Computed values

| formula | case | functional | remark | electric quadrupole coupling constant C_Q of the ²H nucleus [MHz] | quadrupole asymmetry parameter η |
|---|---|---|---|---|---|
| amorphous phase of In-Ga-Zn-O with 1:3:2 cation stoichiometry | H atom (neighbours Ga at 1.55 Å (which has 3 O); nearest O at 2.49 and 2.52 Å) at an O vacancy holding one H (charge -1; as H on metal; the missing O was bonded to 2 Ga and 1 Zn; nearest metals Zn at 1.2 Å, Ga at 1.8 Å, Ga at 2.2 Å, Zn at 3.1 Å and Zn at 3.6 Å) | LAK on r2SCAN geometries | such values missed their lab check, which had only other elements; a learned potential made the glass; metals trap two of the electrons, and in HSE06 such forms are almost never as stable as charge +1; includes a lasting rearrangement of the glass | 0.080 | 0.09 |
| low-density a-InGaZnO$_4$ (ρ = 5.53 g/cm³) | H atom (of a hydroxyl; nearest O at 0.965 and 2.54 Å; its O has In at 2.19 Å (which has 6 O), In at 2.20 Å (6 O)) at interstitial H (charge +1; as a hydroxyl; nearest metals In at 2.7 Å, In at 2.7 Å, Ga at 2.9 Å, In at 3.6 Å and Ga at 4.0 Å) | HSE06 on r2SCAN geometries | such values missed their lab check, which had only other elements; a learned potential made the glass | 0.309 | 0.04 |
| amorphous In-Ga-Zn oxide (In:Ga:Zn = 1:3:6) | H atom (neighbours Zn at 1.79 Å (which has 3 O), In at 1.92 Å (4 O); nearest O at 2.84 and 2.86 Å) at an O vacancy holding one H (charge +1; as H on metal; the missing O was bonded to 1 In and 2 Zn; nearest metals Zn at 1.9 Å, In at 2.1 Å, Zn at 2.4 Å, Zn at 3.0 Å and Zn at 3.0 Å) | r2SCAN | such values missed their lab check, which had only other elements; a learned potential made the glass | 0.034 | 0.75 |
| amorphous ternary oxide containing indium and gallium in a mole ratio of 2 to 1 | H atom (of a hydroxyl; nearest O at 1.006 and 1.70 Å; its O has Ga at 1.97 Å (which has 4 O), In at 2.32 Å (4 O), In at 2.41 Å (6 O)) at interstitial H (charge -1; as a hydroxyl; nearest metals Ga at 2.4 Å, In at 2.4 Å, Ga at 2.4 Å, In at 2.7 Å and Ga at 2.7 Å) | LAK on r2SCAN geometries | such values missed their lab check, which had only other elements; a learned potential made the glass; the structure isn't a minimum in HSE06; metals trap two of the electrons, and in HSE06 such forms are almost never as stable as charge +1 | 0.177 | 0.08 |
| amorphous phase of In-Ga-Zn-O with 1:1:4 cation stoichiometry | H atom (neighbours Ga at 1.56 Å (which has 3 O); nearest O at 2.71 and 2.82 Å) at an O vacancy holding one H (charge -1; as H on metal; the missing O was bonded to 1 Ga and 3 Zn; nearest metals Ga at 1.7 Å, Zn at 2.0 Å, Zn at 2.5 Å, Zn at 2.6 Å and Zn at 3.3 Å) | r2SCAN | such values missed their lab check, which had only other elements; a learned potential made the glass; it may ionize in a larger cell; metals trap two of the electrons, and in HSE06 such forms are almost never as stable as charge +1; includes a lasting rearrangement of the glass | 0.077 | 0.09 |
| amorphous In$_2$O$_3$ | H atom (neighbours In at 1.73 Å (which has 4 O), In at 2.00 Å (5 O); nearest O at 2.32 and 2.75 Å) at interstitial H (charge -1; as H on metal; nearest metals In at 1.7 Å, In at 2.0 Å, In at 3.0 Å, In at 3.1 Å and In at 3.1 Å) | r2SCAN | such values missed their lab check, which had only other elements; a learned potential made the glass; usually not the lowest form at this charge; includes a lasting rearrangement of the glass | 0.070 | 0.26 |
| amorphous phase of In-Ga-Zn-O with 4:2:3 cation stoichiometry | H atom (neighbours Ga at 1.56 Å (which has 3 O); nearest O at 2.92 and 2.95 Å) at an O vacancy holding one H (charge +1; as H on metal; the missing O was bonded to 1 In, 1 Ga and 1 Zn; nearest metals Ga at 1.9 Å, Zn at 2.3 Å, In at 2.6 Å, Zn at 3.0 Å and In at 3.5 Å) | HSE06 on r2SCAN geometries | such values missed their lab check, which had only other elements; a learned potential made the glass | 0.075 | 0.10 |
| amorphous In-Zn oxide (In:Zn = 1:1) | H atom (neighbours Zn at 1.79 Å (which has 3 O), In at 1.98 Å (5 O), In at 2.02 Å (5 O); nearest O at 2.46 and 2.47 Å; H at 2.19 Å) at an O vacancy holding two H (charge 0; as two H on metals; the missing O was bonded to 3 In and 1 Zn; nearest metals Zn at 1.9 Å, In at 2.1 Å, In at 2.2 Å, In at 2.7 Å and Zn at 3.2 Å) | LAK on r2SCAN geometries | such values missed their lab check, which had only other elements; a learned potential made the glass; the sign means little, as η is near 1 | 0.040 | 0.98 |
| amorphous phase of In-Ga-Zn-O with 3:1:2 cation stoichiometry | H atom (neighbours In at 1.78 Å (which has 4 O), In at 2.29 Å (5 O); nearest O at 2.52 and 2.97 Å) at an O vacancy holding one H (charge +1; as H on metal; the missing O was bonded to 2 In and 1 Ga; nearest metals In at 2.0 Å, In at 2.4 Å, Ga at 2.4 Å, Ga at 3.2 Å and Zn at 3.5 Å) | LAK on r2SCAN geometries | such values missed their lab check, which had only other elements; a learned potential made the glass | 0.063 | 0.08 |
| amorphous ternary oxide containing indium and gallium in a mole ratio of 1 to 5 | H atom (neighbours Ga at 1.55 Å (which has 4 O); nearest O at 2.44 and 2.47 Å) at an O vacancy holding two H (charge +2; as one H on metal and a hydroxyl; the missing O was bonded to 3 Ga; nearest metals Ga at 2.0 Å, Ga at 2.2 Å, Ga at 2.6 Å, Ga at 3.2 Å and Ga at 3.4 Å) | r2SCAN | such values missed their lab check, which had only other elements; a learned potential made the glass | 0.081 | 0.10 |
| amorphous ternary oxide containing indium and zinc in a mole ratio of 5 to 1 | H atom (of a hydroxyl; nearest O at 1.008 and 1.67 Å; its O has In at 2.19 Å (which has 5 O), In at 2.24 Å (6 O), In at 2.32 Å (3 O)) at interstitial H (charge -1; as a hydroxyl; nearest metals In at 2.4 Å, In at 2.6 Å, In at 2.6 Å, In at 2.9 Å and In at 3.0 Å) | HSE06 on r2SCAN geometries | such values missed their lab check, which had only other elements; a learned potential made the glass; it may ionize in a larger cell; metals trap two of the electrons, and in HSE06 such forms are almost never as stable as charge +1; includes a lasting rearrangement of the glass | 0.178 | 0.12 |
| amorphous phase of In-Ga-Zn-O with 2:1:1 cation stoichiometry | H atom (of a hydroxyl; nearest O at 0.979 and 1.97 Å; its O has Ga at 1.93 Å (which has 5 O), In at 2.08 Å (6 O)) at interstitial H (charge -1; as a hydroxyl; nearest metals Ga at 2.4 Å, In at 2.7 Å, In at 2.9 Å, Zn at 2.9 Å and In at 3.1 Å) | HSE06 on r2SCAN geometries | such values missed their lab check, which had only other elements; a learned potential made the glass; the structure isn't a minimum in HSE06; it may ionize in a larger cell; metals trap two of the electrons, and in HSE06 such forms are almost never as stable as charge +1; includes a lasting rearrangement of the glass | 0.252 | 0.10 |
| amorphous phase of In-Ga-Zn-O with 2:3:1 cation stoichiometry | H atom (of a hydroxyl; nearest O at 0.974 and 2.10 Å; its O has In at 2.18 Å (which has 6 O), In at 2.35 Å (6 O), In at 2.36 Å (6 O)) at interstitial H (charge +1; as a hydroxyl; nearest metals In at 2.7 Å, In at 2.8 Å, In at 2.9 Å, In at 2.9 Å and In at 3.0 Å) | r2SCAN | such values missed their lab check, which had only other elements; a learned potential made the glass | 0.273 | 0.07 |
| amorphous phase of In-Ga-Zn-O with 2:2:1 cation stoichiometry | H atom (neighbours Zn at 1.64 Å (which has 3 O), In at 1.93 Å (5 O); nearest O at 2.63 and 2.75 Å) at interstitial H (charge -1; as H on metal; nearest metals Zn at 1.6 Å, In at 1.9 Å, In at 3.0 Å, Zn at 3.3 Å and Zn at 3.3 Å) | HSE06 on r2SCAN geometries | such values missed their lab check, which had only other elements; a learned potential made the glass; usually not the lowest form at this charge; includes a lasting rearrangement of the glass | 0.058 | 0.42 |
| amorphous In-Ga oxide (In:Ga = 3:1) | H atom (neighbours Ga at 1.68 Å (which has 4 O), In at 1.74 Å (5 O); nearest O at 2.27 and 2.39 Å) at interstitial H (charge -1; as H on metal; nearest metals Ga at 1.7 Å, In at 1.7 Å, Ga at 2.6 Å, In at 2.9 Å and In at 3.4 Å) | LAK on r2SCAN geometries | such values missed their lab check, which had only other elements; a learned potential made the glass; usually not the lowest form at this charge; includes a lasting rearrangement of the glass | 0.114 | 0.04 |
| amorphous ternary oxide containing indium and zinc in a mole ratio of 1 to 3 | H atom (neighbours Zn at 1.63 Å (which has 3 O), Zn at 1.73 Å (3 O); nearest O at 2.50 and 2.60 Å) at interstitial H (charge -1; as H on metal; nearest metals Zn at 1.6 Å, Zn at 1.7 Å, Zn at 2.6 Å, Zn at 2.6 Å and Zn at 2.8 Å) | r2SCAN | such values missed their lab check, which had only other elements; a learned potential made the glass; usually not the lowest form at this charge; includes a lasting rearrangement of the glass | 0.057 | 0.51 |
| amorphous phase of In-Ga-Zn-O with 3:1:1 cation stoichiometry | H atom (of a hydroxyl; nearest O at 1.009 and 1.69 Å; its O has In at 2.20 Å (which has 5 O), In at 2.21 Å (6 O), In at 2.38 Å (6 O)) at interstitial H (charge +1; as a hydroxyl; nearest metals In at 2.6 Å, In at 2.6 Å, In at 2.8 Å, In at 2.9 Å and In at 3.1 Å) | LAK on r2SCAN geometries | such values missed their lab check, which had only other elements; a learned potential made the glass | 0.176 | 0.04 |
| amorphous ternary oxide containing gallium and zinc in a mole ratio of 2 to 1 | H atom (of a hydroxyl; nearest O at 0.984 and 1.91 Å; its O has Ga at 1.85 Å (which has 4 O), Ga at 1.97 Å (4 O)) at interstitial H (charge -1; as a hydroxyl; nearest metals Ga at 2.5 Å, Ga at 2.5 Å, Zn at 2.9 Å, Ga at 3.0 Å and Ga at 3.2 Å) | r2SCAN | such values missed their lab check, which had only other elements; a learned potential made the glass; metals trap two of the electrons, and in HSE06 such forms are almost never as stable as charge +1; includes a lasting rearrangement of the glass | 0.236 | 0.09 |
| amorphous ternary oxide containing indium and zinc in a mole ratio of 1 to 2 | H atom (of a hydroxyl; nearest O at 0.966 and 2.45 Å; its O has Zn at 2.07 Å (which has 4 O), In at 2.16 Å (5 O), In at 2.20 Å (6 O)) at interstitial H (charge +1; as a hydroxyl; nearest metals Zn at 2.5 Å, Zn at 2.6 Å, In at 2.6 Å, In at 2.6 Å and Zn at 2.8 Å) | LAK on r2SCAN geometries | such values missed their lab check, which had only other elements; a learned potential made the glass | 0.302 | 0.01 |
| amorphous ternary oxide containing indium and gallium in a mole ratio of 1 to 1 | H atom (of a hydroxyl; nearest O at 0.982 and 1.79 Å; its O has In at 2.13 Å (which has 6 O), In at 2.13 Å (5 O)) at interstitial H (charge +1; as a hydroxyl; nearest metals Ga at 2.4 Å, In at 2.7 Å, In at 2.8 Å, Ga at 3.1 Å and Ga at 3.3 Å) | r2SCAN | such values missed their lab check, which had only other elements; a learned potential made the glass | 0.238 | 0.07 |
| amorphous phase of In-Ga-Zn-O with 10:1:1 cation stoichiometry | H atom (neighbours In at 1.94 Å (which has 5 O), In at 1.96 Å (4 O); nearest O at 2.55 and 2.65 Å) at an O vacancy holding one H (charge +1; as H on metal; the missing O was bonded to 3 In; nearest metals In at 1.9 Å, In at 2.2 Å, In at 2.8 Å, In at 3.3 Å and In at 3.6 Å) | LAK on r2SCAN geometries | such values missed their lab check, which had only other elements; a learned potential made the glass | 0.055 | 0.20 |
| amorphous phase of In-Ga-Zn-O with 2:1:2 cation stoichiometry | H atom (neighbours Zn at 1.79 Å (which has 4 O), In at 1.83 Å (5 O); nearest O at 2.50 and 2.64 Å) at interstitial H (charge -1; as H on metal; nearest metals Zn at 1.8 Å, In at 1.8 Å, Zn at 3.0 Å, Ga at 3.0 Å and In at 3.0 Å) | HSE06 on r2SCAN geometries | such values missed their lab check, which had only other elements; a learned potential made the glass; usually not the lowest form at this charge; includes a lasting rearrangement of the glass | 0.075 | 0.07 |
| amorphous phase of In-Ga-Zn-O with 5:1:3 cation stoichiometry | H atom (neighbours Zn at 1.71 Å (which has 3 O), In at 1.90 Å (5 O); nearest O at 2.58 and 2.63 Å) at interstitial H (charge -1; as H on metal; nearest metals Zn at 1.7 Å, In at 1.9 Å, In at 2.9 Å, Zn at 3.1 Å and In at 3.5 Å) | r2SCAN | such values missed their lab check, which had only other elements; a learned potential made the glass; usually not the lowest form at this charge; includes a lasting rearrangement of the glass | 0.053 | 0.43 |
| amorphous phase of In-Ga-Zn-O with 1:4:1 cation stoichiometry | H atom (neighbours Ga at 1.56 Å (which has 3 O); nearest O at 2.56 and 2.59 Å) at an O vacancy holding one H (charge -1; as H on metal; the missing O was bonded to 1 In and 2 Ga; nearest metals Ga at 1.4 Å, In at 1.9 Å, Ga at 2.1 Å, In at 3.4 Å and Ga at 3.5 Å) | HSE06 on r2SCAN geometries | such values missed their lab check, which had only other elements; a learned potential made the glass; metals trap two of the electrons, and in HSE06 such forms are almost never as stable as charge +1 | 0.075 | 0.08 |
| amorphous In-Ga-Zn oxide (In:Ga:Zn = 1:1:2) | H atom (of a hydroxyl; nearest O at 0.979 and 1.78 Å; its O has Zn at 1.96 Å (which has 4 O), In at 2.13 Å (5 O)) at interstitial H (charge +1; as a hydroxyl; nearest metals Zn at 2.3 Å, In at 2.5 Å, Zn at 2.6 Å, In at 2.7 Å and Zn at 3.2 Å) | HSE06 on r2SCAN geometries | such values missed their lab check, which had only other elements; a learned potential made the glass | 0.248 | 0.10 |
| amorphous Ga$_2$O$_3$ | H atom (neighbours Ga at 1.66 Å (which has 2 O), Ga at 1.86 Å (4 O); nearest O at 2.31 and 2.52 Å) at an O vacancy holding one H (charge -1; as H on metal; the missing O was bonded to 4 Ga; nearest metals Ga at 1.9 Å, Ga at 2.1 Å, Ga at 2.2 Å, Ga at 2.3 Å and Ga at 3.2 Å) | HSE06 on r2SCAN geometries | such values missed their lab check, which had only other elements; a learned potential made the glass; metals trap two of the electrons, and in HSE06 such forms are almost never as stable as charge +1 | 0.060 | 0.58 |
| amorphous phase of In-Ga-Zn-O with 5:1:6 cation stoichiometry | H atom (of a hydroxyl; nearest O at 0.973 and 2.14 Å; its O has In at 2.15 Å (which has 5 O), In at 2.20 Å (6 O), Zn at 2.27 Å (5 O)) at interstitial H (charge +1; as a hydroxyl; nearest metals Zn at 2.3 Å, In at 2.4 Å, In at 2.5 Å, Zn at 2.6 Å and In at 3.0 Å) | LAK on r2SCAN geometries | such values missed their lab check, which had only other elements; a learned potential made the glass | 0.271 | 0.02 |